Simulation summary

| Compound | Space group | Case | Theory | Remark | ΔE_f [eV/atom] |
|---|---|---|---|---|---|
| hexagonal La₂Pt₈NiPd | P6/mmm | - | HSE06 | doubtful: it includes the strain energy of another functional's geometry | -0.8 |
| Nb2TiSiC4 | P3m1 | - | HSE06 | - | -0.1 |
| trigonal Al₃B₃Sb₄As₂ | P3m1 | - | HSE06 | - | 0.1 |
| monoclinic Ga₄Al₃As₇ | C2 | C2 configuration, 62% heteroatomic pairs | rev-vdW-DF2 | doubtful: it includes the strain energy of another functional's geometry | -0.4 |
| orthorhombic Y₄BSeS₂ | Imma | Imma configuration, 62% heteroatomic pairs | HSE06 | doubtful: it includes the strain energy of another functional's geometry | -1.7 |
| tetragonal Ag₄AlSnSb₂ | P4̄m2 | - | PBEsol | - | 0.1 |
| rhombohedral ZnMn₂TiO₆ | R3 | - | OFR2 | doubtful: it includes the strain energy of another functional's geometry | -2.2 |
| MnGe2 | C2/m | - | PBEsol | - | -0.1 |
| orthorhombic Hf₄Mo | Fmmm | - | mBEEF | doubtful: it includes the strain energy of another functional's geometry | 0.1 |
| orthorhombic Zr₂Sn | Pnma | - | r2SCAN | - | -0.5 |
| hexagonal YTi₃N₄ | P6₃/mmc | - | PET-OMAD-S (machine-learned potential) | - | -1.9 |
| rhombohedral Y₃IrO | R3̄c | - | PBEsol | - | -1.6 |
| trigonal ordered Mg₀.₅Cd₀.₅S₀.₈₇₅Se₀.₁₂₅ | P3m1 | - | PBEsol | - | -1.0 |
| rhombohedral Ti₃TaC₂N₂ | R3̄m | - | r2SCAN | - | -1.5 |
| monoclinic ZrMo₂Se₄Te₂ | Cm | - | BEEF-vdW | doubtful: it includes the strain energy of another functional's geometry | -0.6 |
| C10H12N2O8S2 | P-1 | - | LDA | doubtful: it includes the strain energy of another functional's geometry | -0.6 |
| trigonal Nb₂Pt₃S₆Se₄ | P3m1 | - | r2SCAN+D3(BJ) | - | -0.7 |
| rhombohedral TiNb₂MoO₆ | R3 | - | MS-PBEl | doubtful: it includes the strain energy of another functional's geometry | -2.1 |
| hexagonal RuGa₂Al₆ | P6̄2m | - | HSE06 | - | -0.3 |
| monoclinic In₃BN₂Sb₂ | Pm | - | BEEF-vdW | doubtful: it includes the strain energy of another functional's geometry | 0.1 |
| trigonal NbMo₂Se₄Te₂ | P3m1 | - | r2SCAN+rVV10 | - | -0.7 |
| cubic WTlCl₆ | F4̄3m | - | PET-MAD-S 1.6 (machine-learned potential) | - | -1.1 |
| triclinic ordered Cd₀.₂₅Hg₀.₂₅Zn₀.₅S | P1 | - | PET-OMat-S (machine-learned potential) | - | -0.6 |
| orthorhombic WMoRuCo | Pmm2 | - | LAK | doubtful: it includes the strain energy of another functional's geometry | 0.3 |
| rhombohedral Nb₂PtAl₃ | R3̄m | - | PBEsol+SOC | - | -0.7 |
| CuV4AlTe8 | P-42m | - | PET-OMat-S (machine-learned potential) | - | -0.1 |
| orthorhombic Ba₂SnTeS₆ | Pmn2₁ | - | PBEsol | - | -1.0 |
| tetragonal LaSr₃Pd | I4mm | - | OFR2 | - | -0.2 |
| rhombohedral ordered Si₀.₁₂₅Ge₀.₈₇₅P₂ | R3̄ | - | r2SCAN | doubtful | 0.1 |
| InGaNAs | Pmm2 | - | SCAN+rVV10 | doubtful: it includes the strain energy of another functional's geometry | -0.1 |
| Mn2HfTeO8 | Cmmm | spins ferromagnetic | HSE06 | doubtful: it includes the strain energy of another functional's geometry | -1.9 |
| tetragonal V₄Fe₅Ge | P4/mmm | - | PBEsol | - | -0.2 |